{"compound": "amorphous In-Ga-Zn oxide (In:Ga:Zn = 1:2:1)", "system": "In atom (bonded to 5 O; 3.08 Å from the defect) at an O vacancy holding one H (charge -1; as H on metal; the missing O was bonded to 1 In and 2 Ga; nearest metals Ga at 1.7 Å, Ga at 2.1 Å, Ga at 2.5 Å, In at 3.2 Å and In at 3.4 Å)", "method": "LAK on r2SCAN geometries", "remark": "such values missed their lab check, which had only other elements; a learned potential made the glass; metals trap two of the electrons, and in HSE06 such forms are almost never as stable as charge +1; includes a lasting rearrangement of the glass", "QCC C_Q for In-115 [MHz]": -283}